Calculated properties

Calculations on Cs2NpS2Cl2 [I4/mmm] with r2SCAN+rVV10 yield a centre of gravity of the occupied S 3p states with respect to the top of the valence band of -1.80 eV, a number of 3p electrons per chlorine atom in filled states of 5.6 and a centre of gravity of the occupied Cl 3p states with respect to the top of the valence band of -3.28 eV.